Simulation summary

compound & space group & method & result \\
\hline
C16H12HgN6O4 & P-1, No. 2 & r2SCAN+rVV10 & ⟨q_Bader⟩(Hg) 0.94 e; ⟨q_Bader⟩(C) 0.26 e; ⟨q_Bader⟩(O) -0.59 e; ⟨q_Bader⟩(N) -0.67 e; ⟨q_Bader⟩(H) 0.10 e \\
Ta4Ni3Te16 & C2/m, No. 12 & r2SCAN+rVV10 & ⟨q_Bader⟩(Ni) -0.02 e; ⟨q_Bader⟩(Ta) 1.38 e; ⟨q_Bader⟩(Te) -0.34 e \\
C10H16BrN3 & Cc & r2SCAN+rVV10 & ⟨q_Bader⟩(C) 0.20 e; ⟨q_Bader⟩(H) 0.17 e; ⟨q_Bader⟩(N) -1.31 e; ⟨q_Bader⟩(Br) -0.75 e \\
YFe3 & R-3m & r²SCAN & ⟨q_Bader⟩(Y) 1.50 e; ⟨q_Bader⟩(Fe) -0.50 e \\
LaNiO2(O2) & P-1, No. 2 & r2SCAN+U & ⟨q_Bader⟩(La) 2.22 e; ⟨q_Bader⟩(Ni) 1.39 e; ⟨q_Bader⟩(O) -0.90 e \\
Y3CoAu & C2/m, No. 12 & r²SCAN & ⟨q_Bader⟩(Y) 1.36 e; ⟨q_Bader⟩(Co) -2.07 e; ⟨q_Bader⟩(Au) -2.01 e \\
NiCo3Cr8S16 & R3m, No. 160 & r²SCAN & ⟨q_Bader⟩(Ni) 0.84 e; ⟨q_Bader⟩(Co) 0.95 e; ⟨q_Bader⟩(Cr) 1.41 e; ⟨q_Bader⟩(S) -0.94 e \\
TbTiSi & P4/nmm, No. 129 & r²SCAN & ⟨q_Bader⟩(Tb) 1.35 e; ⟨q_Bader⟩(Ti) 0.88 e; ⟨q_Bader⟩(Si) -2.23 e \\
GeSbSe2I & C2/m, No. 12 & r2SCAN+rVV10 & ⟨q_Bader⟩(Ge) 0.76 e; ⟨q_Bader⟩(Sb) 1.00 e; ⟨q_Bader⟩(Se) -0.66 e; ⟨q_Bader⟩(I) -0.43 e \\
RbGeSbO5 & Pna21, No. 33 & r²SCAN & ⟨q_Bader⟩(Rb) 0.89 e; ⟨q_Bader⟩(Ge) 2.49 e; ⟨q_Bader⟩(Sb) 3.14 e; ⟨q_Bader⟩(O) -1.30 e \\
La5ScAg6 & Immm & r²SCAN & ⟨q_Bader⟩(La) 1.28 e; ⟨q_Bader⟩(Sc) 1.53 e; ⟨q_Bader⟩(Ag) -1.32 e \\
MnOF2 & P21/c & r2SCAN+U & ⟨q_Bader⟩(Mn) 1.76 e; ⟨q_Bader⟩(O) -0.16 e; ⟨q_Bader⟩(F) -0.80 e \\
K6I3Br2Cl & C2/m & r2SCAN+rVV10 & ⟨q_Bader⟩(K) 0.83 e; ⟨q_Bader⟩(I) -0.82 e; ⟨q_Bader⟩(Br) -0.84 e; ⟨q_Bader⟩(Cl) -0.87 e \\
Zr2PtGa8 & P4/mmm, No. 123 & r²SCAN & ⟨q_Bader⟩(Zr) 1.33 e; ⟨q_Bader⟩(Pt) -1.40 e; ⟨q_Bader⟩(Ga) -0.16 e \\
YVRh2Bi2 & Pmn21, No. 31 & r²SCAN & ⟨q_Bader⟩(Y) 1.65 e; ⟨q_Bader⟩(V) 1.16 e; ⟨q_Bader⟩(Rh) -1.13 e; ⟨q_Bader⟩(Bi) -0.27 e \\
Y5Pd4Ag & P4/mmm, No. 123 & r²SCAN & ⟨q_Bader⟩(Y) 1.64 e; ⟨q_Bader⟩(Pd) -1.69 e; ⟨q_Bader⟩(Ag) -1.44 e \\
RbNaHfCl6 & P-31c, No. 163 & r2SCAN+rVV10 & ⟨q_Bader⟩(Rb) 0.89 e; ⟨q_Bader⟩(Na) 0.88 e; ⟨q_Bader⟩(Hf) 2.52 e; ⟨q_Bader⟩(Cl) -0.72 e \\
Sc3SeS3 & I4132, No. 214 & r²SCAN & ⟨q_Bader⟩(Sc) 1.78 e; ⟨q_Bader⟩(Se) -1.39 e; ⟨q_Bader⟩(S) -1.32 e \\
YGa2Al2 & I4/mmm & r²SCAN & ⟨q_Bader⟩(Y) 1.60 e; ⟨q_Bader⟩(Ga) -2.01 e; ⟨q_Bader⟩(Al) 1.22 e \\
AgW2O2F9 & P2/c, No. 13 & r2SCAN+rVV10 & ⟨q_Bader⟩(Ag) 0.89 e; ⟨q_Bader⟩(W) 3.29 e; ⟨q_Bader⟩(O) -0.79 e; ⟨q_Bader⟩(F) -0.65 e \\
C7H7Cl2NO2S & P-1 & r2SCAN+rVV10 & ⟨q_Bader⟩(C) 0.06 e; ⟨q_Bader⟩(H) 0.16 e; ⟨q_Bader⟩(O) -1.39 e; ⟨q_Bader⟩(N) -1.44 e; ⟨q_Bader⟩(S) 3.14 e; ⟨q_Bader⟩(Cl) -0.24 e \\
HfFeGe & I4/mmm, No. 139 & r²SCAN & ⟨q_Bader⟩(Hf) 1.44 e; ⟨q_Bader⟩(Fe) 0.04 e; ⟨q_Bader⟩(Ge) -1.48 e \\
BaPbF4 & P4/mmm, No. 123 & r²SCAN & ⟨q_Bader⟩(Ba) 1.72 e; ⟨q_Bader⟩(Pb) 1.62 e; ⟨q_Bader⟩(F) -0.83 e \\
CsTlBr4 & P212121, No. 19 & r2SCAN+rVV10 & ⟨q_Bader⟩(Cs) 0.86 e; ⟨q_Bader⟩(Tl) 1.07 e; ⟨q_Bader⟩(Br) -0.48 e \\
K3Ca2RuO6 & C2/m & r²SCAN & ⟨q_Bader⟩(K) 0.81 e; ⟨q_Bader⟩(Ca) 1.55 e; ⟨q_Bader⟩(Ru) 2.05 e; ⟨q_Bader⟩(O) -1.26 e \\
Y3Cu2In9 & Immm, No. 71 & r²SCAN & ⟨q_Bader⟩(Y) 1.54 e; ⟨q_Bader⟩(Cu) -0.46 e; ⟨q_Bader⟩(In) -0.41 e \\
AgNb2F11 & Ibam & r²SCAN & ⟨q_Bader⟩(Ag) 0.91 e; ⟨q_Bader⟩(Nb) 3.15 e; ⟨q_Bader⟩(F) -0.66 e \\
Li4AgNp3Se8 & R-3m, No. 166 & r²SCAN & ⟨q_Bader⟩(Li) 0.91 e; ⟨q_Bader⟩(Ag) 0.42 e; ⟨q_Bader⟩(Np) 1.85 e; ⟨q_Bader⟩(Se) -1.20 e \\
AgAu6Zn2 & P-62m, No. 189 & r²SCAN & ⟨q_Bader⟩(Ag) 0.22 e; ⟨q_Bader⟩(Au) -0.24 e; ⟨q_Bader⟩(Zn) 0.60 e \\
Ce3ReN6 & Cmc21 & r²SCAN & ⟨q_Bader⟩(Ce) 2.08 e; ⟨q_Bader⟩(Re) 2.22 e; ⟨q_Bader⟩(N) -1.41 e \\
(NH4)2CrCl5·H2O & Pnma, No. 62 & r2SCAN+U+rVV10 & ⟨q_Bader⟩(N) -1.15 e; ⟨q_Bader⟩(H) 0.52 e; ⟨q_Bader⟩(Cr) 1.72 e; ⟨q_Bader⟩(O) -1.23 e; ⟨q_Bader⟩(Cl) -0.67 e \\
EuBiO2F & P21/m & r²SCAN & ⟨q_Bader⟩(Eu) 1.85 e; ⟨q_Bader⟩(Bi) 1.59 e; ⟨q_Bader⟩(O) -1.30 e; ⟨q_Bader⟩(F) -0.85 e \\